DFT results

Li3MgMn4SiAs3 (P4mm, #99) by DFT (r2SCAN) → net moment 0.00 μB/atom
Ca2SnS4 (P2_1/m, #11) by r2SCAN+rVV10 → shear modulus 28 GPa, Young's modulus 72 GPa
LaTiAg6 (R3m, #160) by DFT (r2SCAN) (remark: the magnetic order is undecided) → largest atomic moment 1.08 μB, magnetisation 0.00 T, size of the spin polarisation at Fermi level 0.00 %, lead of parallel spins over the best other order -2 meV per magnetic atom
ordered Sc0.4Ga0.6N (Pmn2_1, #31) by PET-MAD, harmonic, on a structure that the potential relaxed and DFT didn't → lowest optical phonon at Γ (negative if imaginary) by a learned potential 60 cm⁻¹, highest phonon at Γ without the LO shift by a learned potential 746 cm⁻¹, lowest phonon among the waves that double the cell (negative if imaginary) by a learned potential 35 cm⁻¹, most imaginary phonon (negative, or 0 if there is none) by a learned potential 0 cm⁻¹, top of the phonon spectrum by a learned potential 751 cm⁻¹, mean phonon frequency by a learned potential 397 cm⁻¹